First-principles data

We ran PBE0-D3(BJ) on the gas-phase reaction SiH2Me2 + H2O → SiHMe2(OH) + H2 and found that its imaginary frequency of the transition state (absolute value) is 1062 1/cm, its O···H separation in the TS structure for the bond undergoing scission is 1.105 Å, its Si···H separation in the TS structure for the bond undergoing scission is 1.774 Å, its internuclear distance of the partially formed H-H bond in the activated complex is 1.163 Å and its internuclear distance of the partially formed Si-O bond in the activated complex is 1.907 Å.

When the gas-phase reaction SnCl4 + H2S → SnCl3(SH) + HCl is calculated with PBE0-D3(BJ), the imaginary frequency of the transition state (absolute value) is 547 1/cm, the S···H separation in the TS structure for the bond undergoing scission is 1.572 Å, the Sn···Cl separation in the TS structure for the bond undergoing scission is 2.660 Å, the internuclear distance of the partially formed Cl-H bond in the activated complex is 1.625 Å and the internuclear distance of the partially formed Sn-S bond in the activated complex is 2.540 Å.

When the gas-phase reaction Si(OiPr)4 + H2O → Si(OH)(OiPr)3 + iPrOH is calculated with PBE0-D3(BJ), the imaginary frequency of the transition state (absolute value) is 847 1/cm, the O···H separation in the TS structure for the bond undergoing scission is 1.303 Å, the Si···O separation in the TS structure for the bond undergoing scission is 1.805 Å, the internuclear distance of the partially formed O-H bond in the activated complex is 1.118 Å and the internuclear distance of the partially formed Si-O bond in the activated complex is 1.888 Å.

When the gas-phase reaction InH2I → InH + HI is calculated with PBE0-D3(BJ), the imaginary frequency of the transition state (absolute value) is 632 1/cm, the In···H separation in the TS structure for the bond undergoing scission is 1.806 Å, the In···I separation in the TS structure for the bond undergoing scission is 3.150 Å and the internuclear distance of the partially formed I-H bond in the activated complex is 2.024 Å.